Computed values

Crystal	System	Theory	Remark	Result
a free-standing (011) film of 10 cation layers cut from polar orthorhombic (Pca21) ZrO2	polar axis c, bare, faces named by its polarization as cut	r2SCAN+rVV10	not checked against measurements; the film left that phase as it relaxed, and what it became depends on the search; the k-mesh can miss a band edge	surface ionization energy at the positive end of the polarization 6.18 eV; ionization energy of the negative polar surface 6.18 eV; electron affinity (EA) on the face with positive polarisation charge 2.04 eV; EA of the negatively polarized surface 2.04 eV; theoretical energy gap (counting any surface states) 4.14 eV
a free-standing (101) film of 6 cation layers cut from tetragonal (P42/nmc) HfO2	indexed on a 3.6 × 3.6 × 5.2 Å cell, bare, doped with 1 Zr for Hf per 45 Å² cell, dopants in the outermost cation layer	one-shot HSE06 on r2SCAN+rVV10 orbitals and geometries	not checked against measurements; the doped film is only metastable; the k-mesh can miss a band edge	ionization potential (IP) at the face nearest the dopants 7.88 eV; ionization energy I of the face farther from the dopants 7.91 eV; surface electron affinity on the side of the slab closer to the dopants 2.10 eV; surface electron affinity on the side of the slab furthest from the dopant atoms 2.13 eV; theoretical energy gap (counting any surface states) 5.78 eV
a free-standing (100) film of 6 cation layers cut from antipolar orthorhombic (Pbca) HfO2	indexed on a 10.0 × 5.2 × 5.0 Å cell, with 1 H2O taken up on each face per 26 Å² cell	r2SCAN+rVV10	not checked against measurements; sensitive to the arrangement of H; the k-mesh can miss a band edge	ionization energy averaged over both surfaces 6.81 eV; average electron affinity (EA) of the top and bottom surfaces 2.06 eV; theoretical energy gap (counting any surface states) 4.76 eV